Simulation summary

Q: What does ωB97M-V/SMD//B3LYP-D4 with no outer waters give for aqueous [Cd(C6H4O2)(H2O)3] (distorted square pyramidal, singlet, ligand bound by 2 phenolic O; ligand, in any protonation state: catecholate)?
A: The Wiberg bond order from Cd to the ligand's phenolic O is 0.18 and the Cd–O(water) Wiberg bond order is 0.10.